[HSE06 on r²SCAN geometries] In-Ga-Zn oxide (amorphous, 10:1:1 metal atomic ratio), In atom (bonded to 6 O at 2.09 to 2.57 Å), defect-free, quenched sample 1 (remark: such values missed their lab check, which had only other elements; a learned potential made the glass): ¹¹⁵In nuclear quadrupole coupling constant (C_Q) = 214 MHz
[RPBE//rev-vdW-DF2] CH3OH(ads) on RuAl(100) with Al termination (remark: the same calculation in rev-vdW-DF2 missed its lab check): surface binding energy of the adsorbate, E_b (negative if bound) = -0.30 eV, formation energy taking CH4(g), H2O(g) and H2(g) as reference states = 0.99 eV
[optB88-vdW//rev-vdW-DF2] breakdown of CNC(CH3)NC already adsorbed on ruthenium (0001) into CH3CNC* and CN* (remark: not checked against measurements): ΔE_rxn (species adsorbed separately) = 0.54 eV
[rev-vdW-DF2] CHC adsorbed on Ir(111) (remark: this method missed its lab check): formation energy (reference species: CH4(g), H2(g)) = 2.51 eV
[HSE06 ΔSCF on r²SCAN+rVV10 geometries] OH-terminated amorphous HfO2 (6.7 OH nm⁻²), C atom (bonded to 3 H and N; one of 3 alike) of intact adsorbed NMe3, coverage 0.84 per nm² (remark: its lab check passed, but had no case like this; one small patch, and a learned potential made the glass): carbon 1s ionisation energy referred to the adsorbate-free surface's vacuum level after calibration against a single measured line = 290.41 eV
[RPBE on r²SCAN+rVV10 geometries] one Mo atom on free-standing monolayer 1H-MoTe2 with one Mo vacancy (remark: the same calculation in r2SCAN+rVV10 missed its lab check): E_sheet + E_free atom − E_sheet+atom at the most stable site = 9.42 eV, transition-state energy for penetration relative to the free atom = -2.35 eV, ΔE_min (ref. adatom on pristine sheet) = -8.84 eV, energy at the through-sheet saddle point with respect to an adatom on the defect-free sheet = -1.77 eV
[CCSD(T)//ωB97X-D3(BJ)] the gas-phase dissociative ionization e⁻ + YCl3(PH3) → YCl2(PH3)⁺ + Cl + 2 e⁻ (remark: not checked against measurements): 0 K thermochemical limit for the reaction = 11.33 eV
[rev-vdW-DF2] the reaction Mo(CH2CHCH2)(CO)* → Mo(CH2CHCH2)* + CO* on Mo(111) (remark: the saddle has no imaginary mode on a rigid slab): Mo-C separation at the saddle point for the dissociating bond = 2.51 angstrom, net atomic Bader charges summed over the adsorbate in the transition state = -1.27 e, ZPE correction to E_a,fwd = -0.01 eV
[scalar-relativistic r²SCAN] isolated Ga⁰–Xe⁰ atom pair, lowest electronic state found, head-on collision, by centre-of-mass energy (remark: not checked against measurements): classical turning point at 1 eV = 2.460 angstrom, classical turning point at 3 eV = 2.150 angstrom, classical turning point at 10 eV = 1.797 angstrom, classical turning point at 30 eV = 1.481 angstrom, classical turning point at 100 eV = 1.153 angstrom, classical turning point at 300 eV = 0.900 angstrom
[ωB97M-V//ωB97X-D3(BJ)] removal of one neutral chlorine atom from gaseous Zn(GeH3)Cl⁻ to leave Zn(GeH3)⁻ (remark: not checked against measurements): dissociation energy D_0 = 3.73 eV
[r2SCAN] InGaZnO4 (amorphous, low density, 5.53 g/cm³), Ga atom (neighbours O at 1.86, 1.93, 1.94 and 2.10 Å; H at 1.74 Å; nearest metal Zn at 3.14 Å; 1.74 Å from the defect) at interstitial H (charge -1; as H on metal; nearest metals Ga at 1.7 Å, Zn at 1.8 Å, Zn at 2.1 Å, Zn at 3.3 Å and Ga at 3.7 Å) (remark: not checked against measurements; a learned potential made the glass; usually not the lowest form at this charge; includes a lasting rearrangement of the glass; without the cell's charged background, about 0.2 eV higher per unit of positive charge; with the core hole its sign may differ): Ga 1s binding energy shift without final-state effects, relative to the Ga average in the defect-free film = 0.10 eV, Ga 1s binding energy shift without final-state effects, relative to the same atom in the absence of the defect = -0.21 eV
[HISS] O vacancy occupied by a single H atom in amorphous In-Ga-Zn-O (In:Ga:Zn = 1:3:6), mean over sites (remark: a learned potential made the glass; not checked against measurements; leaves out levels buried in the valence band, so may be too shallow; some of its traps are shallow in r2SCAN, and may ionise in a larger cell): occupied Kohn–Sham defect level relative to the CBM, q = -1 = -1.66 eV
[CCSD(T) with measured sublimation enthalpies] reaction Rh(acac)(CO)2(g) + 5 O2(g) → Rh(s) + 7 CO2(g) + 7/2 H2(g), acac: acetylacetonate: reaction enthalpy at 298 K = -21.89 eV
[HSE06-D3(BJ)//r²SCAN+rVV10] SiO2(101) surface (α-cristobalite) bearing 4.9 OH/nm² as single silanols, reaction O-H* + Hf(MeCp)2Me(OMe) → O-Hf(MeCp)Me(OMe)* + MeCpH (first ligand exchange), 1.63 nm² cell (remark: r2SCAN+rVV10 missed its lab check on barriers): transition-state energy relative to the adsorbed state = 1.25 eV, TS energy vs. separated reactants = -0.04 eV, reverse activation energy from the adsorbed products = 0.84 eV, ΔE‡_overall, largest rise from any state to a subsequent one, desorption step included = 1.25 eV
[harmonic transition-state theory on r²SCAN+rVV10//rev-vdW-DF2] cleavage of adsorbed SiHOCH(CH2N(CH3)2)(CH3) into surface-bound 1-dimethylamino-2-propoxide and SiH fragments on Ni/Si-terminated NiSi(111), dmap: 1-dimethylamino-2-propoxide (remark: the same calculation in rev-vdW-DF2 missed its lab check on barriers; the surface itself rearranges; the saddle has no imaginary mode on a rigid slab; the barrier may be too low, as DFT didn't follow the whole path): log10 of the forward rate coefficient in s⁻¹ at 200 °C = 12.5, log10 of the forward rate coefficient in s⁻¹ at 300 °C = 12.5, log10 of the forward rate coefficient in s⁻¹ at 400 °C = 12.5
[DD-r²SCAN] wurtzite BeO (P6_3mc, No. 186), fluorine–hydrogen complex (F_O–H_i), in its lowest form at each charge (remark: not checked against measurements): Ω_rel at q = 0 = 7.8 Å³, biaxial strain coefficient of the formation energy, (001) plane, tensile strain positive, charge state q = 0 = -175 meV/%, dE_f/dε for uniaxial stress ∥ [100] (ε > 0 in tension, q = 0, min. over orientations) = -89 meV/%, strain sensitivity of the defect formation energy under [100] uniaxial tensile stress, signed maximum over orientations (q = 0) = -20 meV/%